Calculated properties

At the rev-vdW-DF2 level, Rb2SnGeF6 (space group Pm) shows a ρ of 3.73 g/cm^3 and a ΔE vs. competing phases of 17 meV per atom. At the DFT (PBE) level, Ni2Mn3O8 (space group C2/m, #12) shows a calculated min. direct gap of 0.36 eV. According to DFT (PBE), La4Rh7B4 (space group Cm, #8) has a volume of 18 Å^3/atom. According to r2SCAN meta-GGA, Ba2TmOsO6 (space group Fm-3m, #225) has a ρ of 8.46 g/cm^3 and a ΔE vs. competing phases of -96 meV per atom.